Simulation summary

## fluorinated monoclinic HfO2(-111) surface at a F coverage of 18.3 nm⁻², ligand transfer F* + AlCl(CH3)2 → Cl* + AlF(CH3)2, which hands Cl to a top Hf atom (originally bonded to 5 F and 3 O; already with 1 Cl in place of as many F), surface area of 1.31 nm² per cell
ωB97M-V//r2SCAN+rVV10 results
remark: r2SCAN+rVV10 missed its lab check on barriers; a lower path may exist; the ligand ends on another atom; the starting surface has a lower form; the surface is metastable, as it has a lower form
overall barrier (largest rise from any state to a later one, desorption included): 1.57 eV

## V_O defect in amorphous In-Ga oxide, In/Ga = 1/1, Fermi energy at EC, chemical potential set by ½O2
HISS results
remark: a learned potential made the glass; not checked against measurements
standard deviation over samples of the formation energy at the most stable site (charge +2): 0.36 eV
standard deviation over samples of the formation energy at the most stable site (charge 0): 0.27 eV